Task: estimate the LDA result for tetragonal AlIr4(101) in #87 (9.7 Å film).
Answer: WF 5.23 eV

Task: estimate the MACE-MPA-0 (machine-learned potential) result for tetragonal Pt2SnY2(100) in #127 (7.6 Å film).
Answer: surface energy σ 1.25 J/m²